Simulation summary

DFT (PBEsol) gives Ir1 Pt1 (space group P4/mmm) a density of states within about 0.4 eV of the Fermi energy of 1.298 states/eV per atom, an isotropically averaged Drude plasma energy of 8.690 eV, an in-plane Drude plasma frequency of 8.477 eV, an intraband plasma frequency ωp (E ∥ c) of 9.099 eV, an orientation-averaged ρλ product of 3.925 10⁻¹⁶ Ω m² and a basal-plane resistivity scaling figure of merit (ρ0λ) of 4.146 10⁻¹⁶ Ω m².

DFT (PBEsol) predicts that Hf4ZrAl3 (space group P-6m2) has a volume per atom of 19.5 A^3/atom.

DFT-LDA predicts that C2 Nb1 Si2 Ti3 (space group Pmm2) has a density of states within about 0.4 eV of the Fermi energy of 0.657 states/eV per atom.

r2SCAN+D3(BJ)-ATM predicts that Al1 I3 O9 (space group P6₃) has a volume per atom of 14.0 A^3/atom.